First-principles data

According to PBEsol ΔSCF on r2SCAN+rVV10 geometries, a surface Hf atom (bonded to 6 O, and to F of the adsorbate; 2.4 Å below the adsorbate-free surface's top heavy atom) beside reacted HF (split into F (on Hf) and H (on O)) on hydroxylated m-HfO2(-111) with 2.3 terminal OH, 2.3 bridging OH and 2.3 H2O per nm² (adsorbed at an areal density of 0.76/nm²) (remark: its lab check passed, but had no case like this; its calibration, in a metal, may not carry over; other products may be lower; less sure for a transition metal in a compound) has a core-level Hf 4f7/2 binding energy (from the vacuum level of the adsorbate-free surface, calibrated to one measured line) of 20.70 eV.